Crystal & Symmetry & System & Method & Remark & Result & measured \\
\hline
rock salt hafnium(III) nitride & - & (0 0 1)-oriented surface, 6.7 Å thick & GGA-PBEsol & - & density of states within about 0.2 eV of the Fermi level 0.317 states/eV per atom & - \\
Ga2InN3 & P3m1, trigonal & Mg_{In}, 1-in-4 replacement & GGA-PBEsol & - & lattice constant a 3.257 Å; lattice constant c 8.135 Å; mean distance from the doped site to its 4 nearest neighbours 2.037 Å; change in volume per atom -1.948 % & - \\
ZrTiGeSi3 & C2, monoclinic & (1 0 0)-oriented surface, 4.4 Å thick & r2SCAN meta-GGA & - & work function 4.03 eV & - \\
B12P6As3BiSb2 & Pm, monoclinic & neutral Va_{B} (site 4 of 9), relative to the pure elements, supercell of 24 atoms & GGA-PBEsol & - & formation energy 1.18 eV & - \\
scandium(III) nitride & - & (001)-oriented film, thickness ≈ 9 Å & TPSS & - & electron affinity 3.34 eV & - \\
GeSiN2O & P21, monoclinic & (1 0 0)-oriented surface, 19.3 Å thick & PBE0@PBE & - & ionization potential 8.14 eV & - \\
Ni2Au & C2/m & (100) surface, 19.6 Å film & GGA-PBEsol & - & work function 5.25 eV & - \\
B2Al3P4As & R3m & neutral P vacancy (site 3 of 4), 40-atom cell & GGA-PBEsol & doubtful: the moment doesn't fit the electron count, so bands are partly filled on this k-mesh & net spin moment of the cell 0.557 μB; largest spin moment on one atom 0.125 μB & - \\
wurtzite CdO & P63mc & neutral Xe interstitial, 36-atom cell, O-rich & MACE-MPA-0+D3(BJ) (machine-learned potential) & - & formation energy 3.26 eV & - \\
dinickel orthosilicate spinel & - & - & GGA-PBE & - & theoretical widest gap near the Fermi level 1.026 eV; theoretical gap between filled and empty levels 1.026 eV & - \\
CdSiNSb & P3m1, trigonal & (11-20)-oriented surface, 9.8 Å thick & GGA-PBEsol & doubtful: it includes the strain energy of another functional's geometry & surface energy 0.39 J/m² & - \\
MnFe2Co & P4mm, tetragonal & (1 1 0)-oriented surface, 4.0 Å thick & r2SCAN meta-GGA & doubtful: it includes the strain energy of another functional's geometry & surface energy 2.13 J/m² & - \\
V6HgGe & Pm-3, cubic & neutral Ge_{Hg}, 32-site supercell & GGA-PBEsol & doubtful & density of states within about 0.4 eV of the Fermi level 1.276 states/eV per atom; spin polarisation near the Fermi level -1.41 %; net spin moment of the cell 1.048 μB & - \\
AlB3N4 & - & atomically thin sheet & rVV10 & - & ionization potential 5.62 eV & - \\
CoAg & R-3m & (10-10) surface, 6.3 Å film & r2SCAN meta-GGA & - & net magnetic moment 0.95 μB per atom & - \\
ordered Ga0.5Al0.5N & R3m, rhombohedral & - & GGA-PBE & - & lattice constant a 3.164 Å; lattice constant c 15.50 Å; density 4.622 g/cm³; mean distance to the nearest neighbour 1.918 Å; shortest distance between two atoms 1.898 Å & - \\
HfMoS4 & P-6m2, hexagonal & - & PBE+D3(BJ) & - & density of states within about 0.4 eV of the Fermi level 0.153 states/eV per atom & - \\
CSi3 & P3m1 & (11-20) surface, 10.1 Å film & GGA-PBEsol & - & mean distance to the nearest neighbour 1.999 Å; distance between the film's outermost nuclei 9.955 Å; shortest distance between two atoms 1.826 Å & - \\
ordered In0.75Ga0.25N & Cm, monoclinic & Ge_{Ga}, (001) biaxial strain ε = +1.2% (a {10-11} plane of the underlying hexagonal structure), substituted fraction 1/4 & r2SCAN+SOC & doubtful: it includes the strain energy of another functional's geometry & substitution energy 1.17 eV & - \\
CsKPtC2 & P3m1, trigonal & - & GGA-PBE & doubtful: the cell and its end members may not have kept one structure & energy of mixing from Cs2PtC2 and K2PtC2 in the P-3m1 structure 19.73 meV/atom & - \\
ordered PdGe0.5Si0.5 & Pmn21, orthorhombic & (1 0 0)-oriented surface, 3.5 Å thick & GGA-PBE & - & density of states within about 0.2 eV of the Fermi level 0.464 states/eV per atom & - \\
4H-stannic sulfide & - & atomically thin sheet, 3-layer & r2SCAN+D3(BJ) & - & electron affinity 5.33 eV & SnS2 (P-3m1): electron affinity 4.2 eV \\
ordered Cd0.5Hg0.5Se & P3m1, trigonal & (11-20)-oriented surface, 4.3 Å thick & PET-OMAD-S (machine-learned potential) & - & surface energy 0.21 J/m² & - \\
ordered FeGe0.5Si0.5 & P21, monoclinic & - & MACE-MPA-0 (machine-learned potential) & - & volume 11.7 Å³ per atom & - \\